{"formula": "PdNiGe", "sg": "P3m1, no. 156", "xc": "MACE-MPA-0 (machine-learned potential)", "GH [GPa]": 24.52, "polycrystalline Young's modulus (Hill) [GPa]": 69.08, "single-crystal elastic constant C11 [GPa]": 208.0, "single-crystal elastic constant C12 [GPa]": 153.5, "single-crystal elastic constant C13 [GPa]": 109.9, "single-crystal elastic constant C33 [GPa]": 110.9}
{"formula": "Mn2Fe5Co", "sg": "Amm2", "xc": "MEAM (force field)", "GH [GPa]": 76.17, "polycrystalline Young's modulus (Hill) [GPa]": 199.1}
{"formula": "In₂GaAs₃", "sg": "Imm2, no. 44", "xc": "GGA-PBEsol", "GH [GPa]": 30.71, "polycrystalline Young's modulus (Hill) [GPa]": 78.59, "VRH Poisson's ratio": 0.279, "hardness (Vickers, empirical estimate) [GPa]": 4.638, "vL (polycrystal) [km s⁻¹]": 4.260, "S-wave velocity of the polycrystalline material [km s⁻¹]": 2.357}
{"formula": "AuVO₂", "sg": "R-3m, no. 166", "xc": "PET-OMAD-S (machine-learned potential)", "GH [GPa]": 24.55, "polycrystalline Young's modulus (Hill) [GPa]": 64.74, "single-crystal elastic constant C11 [GPa]": 270.9, "single-crystal elastic constant C12 [GPa]": 98.28, "single-crystal elastic constant C13 [GPa]": 13.09, "single-crystal elastic constant C33 [GPa]": 29.26}
{"formula": "Pt₃Pd₅", "sg": "Cmm2, no. 35", "xc": "MACE-MPA-0 (machine-learned potential)", "GH [GPa]": 56.36, "polycrystalline Young's modulus (Hill) [GPa]": 153.7}
{"formula": "InGa₃Al₂P₆", "sg": "Cm, no. 8", "xc": "GFN1-xTB (tight binding)", "GH [GPa]": 36.25, "polycrystalline Young's modulus (Hill) [GPa]": 92.89}
{"formula": "Ca₂In₂O₅", "sg": "I4/mmm, no. 139", "xc": "GGA-PBEsol", "remark": "doubtful: the k-mesh, or the interpolation on it, may be too coarse", "GH [GPa]": 22.04, "polycrystalline Young's modulus (Hill) [GPa]": 60.29, "VRH Poisson's ratio": 0.368}
{"formula": "KLaHf₂O₆", "sg": "P4/mmm, no. 123", "xc": "SevenNet-0 (machine-learned potential)", "GH [GPa]": 87.63, "polycrystalline Young's modulus (Hill) [GPa]": 224.1, "single-crystal elastic constant C11 [GPa]": 306.8, "single-crystal elastic constant C12 [GPa]": 78.63, "single-crystal elastic constant C13 [GPa]": 102.4, "single-crystal elastic constant C33 [GPa]": 340.8}